DFT results

La2AsTe (110) (No. 123), 6.3 Å film by HSE03 → electron work function 2.98 eV
HfPdCu (P4/mmm), (110) surface, 9.5 Å film by r²SCAN+SOC (remark: doubtful: it includes the strain energy of another functional's geometry) → surface formation energy 1.70 J m-2
Cd5S3Se2 (Immm), (100) surface, 7.7 Å film by r2SCAN meta-GGA → calculated band gap E_g 0.59 eV
InAl2 (No. 164) by WC → density of states within about 0.2 eV of the Fermi energy 0.426 states/eV per atom, average Fermi velocity 13.00 10⁵ m/s